Computed values

Task: estimate the r2SCAN+rVV10 result for tetragonal CaGa2Te4 (space group I422).
Answer: elastic shear modulus 17 GPa and elastic modulus 43 GPa

Task: estimate the r²SCAN result for tetragonal Pd5InAl2 (space group I4/mmm).
Answer: elastic shear modulus 50 GPa and elastic modulus 135 GPa

Q: What does r²SCAN give for tetragonal Sc4Co3Ru (space group P4/mmm)?
A: The elastic shear modulus is 66 GPa and the elastic modulus is 163 GPa.

Task: estimate the r²SCAN result for ScInS3 (space group Fddd).
Answer: elastic shear modulus 33 GPa and elastic modulus 83 GPa

Task: estimate the r²SCAN result for monoclinic Sc2Ti2N3 (space group C2/m).
Answer: elastic shear modulus 138 GPa and elastic modulus 332 GPa

Q: What does r²SCAN give for monoclinic Te2O5 (space group P21)?
A: The elastic shear modulus is 45 GPa and the elastic modulus is 105 GPa.

Task: estimate the r²SCAN result for marcasite-type NiSe2 (space group Pnnm).
Answer: elastic shear modulus 49 GPa and elastic modulus 122 GPa

Task: estimate the r2SCAN+rVV10 result for cubic Sc3TlO (space group Pm-3m).
Answer: elastic shear modulus 71 GPa and elastic modulus 176 GPa

Task: estimate the r²SCAN result for orthorhombic Mg2CdSeS2 (space group Cmc21).
Answer: elastic shear modulus 18 GPa and elastic modulus 50 GPa

Q: What does r²SCAN give for tetragonal Fe5Ir3 (space group P4/mmm)?
A: The elastic shear modulus is 115 GPa and the elastic modulus is 297 GPa.

Q: What does r²SCAN give for rhombohedral Sc2PbP (space group R-3m)?
A: The elastic shear modulus is 41 GPa and the elastic modulus is 104 GPa.

Task: estimate the GGA-PBEsol result for MgZr8 (space group I4/mmm).
Answer: elastic shear modulus 30 GPa and elastic modulus 82 GPa

Task: estimate the r2SCAN+rVV10 result for orthorhombic Rb2HfS3 (space group Pnma).
Answer: elastic shear modulus 12 GPa and elastic modulus 31 GPa

Task: estimate the r²SCAN result for cubic Ti4Rh7Ge6 (space group Im-3m).
Answer: elastic shear modulus 89 GPa and elastic modulus 230 GPa

Q: What does r²SCAN give for HfZrN2 (space group R-3m)?
A: The elastic shear modulus is 161 GPa and the elastic modulus is 404 GPa.

Task: estimate the r²SCAN result for Sm2Pd2In (space group P4/mbm).
Answer: elastic shear modulus 32 GPa and elastic modulus 86 GPa

Task: estimate the r2SCAN+rVV10 result for triclinic Rb2U3O8(TeO3)2 (space group P-1).
Answer: elastic shear modulus 20 GPa and elastic modulus 52 GPa

Task: estimate the r2SCAN+rVV10 result for Sr2SbBr (space group R-3m).
Answer: elastic shear modulus 16 GPa and elastic modulus 40 GPa

Task: estimate the r²SCAN result for orthorhombic RbY(SeO3)2 (space group Pnma).
Answer: elastic shear modulus 17 GPa and elastic modulus 42 GPa

Q: What does r²SCAN give for Sc6Ga2N (space group Fm-3m)?
A: The elastic shear modulus is 48 GPa and the elastic modulus is 122 GPa.

Task: estimate the r²SCAN result for tetragonal Sc2ZrN3 (space group I4/mmm).
Answer: elastic shear modulus 176 GPa and elastic modulus 422 GPa

Q: What does r²SCAN give for tetragonal ScAl2Ge (space group I4/mmm)?
A: The elastic shear modulus is 71 GPa and the elastic modulus is 169 GPa.

Task: estimate the r2SCAN+rVV10 result for MgPtGa4 (space group Cmcm).
Answer: elastic shear modulus 29 GPa and elastic modulus 80 GPa

Q: What does r²SCAN give for SrNi2Al5 (space group Immm)?
A: The elastic shear modulus is 59 GPa and the elastic modulus is 144 GPa.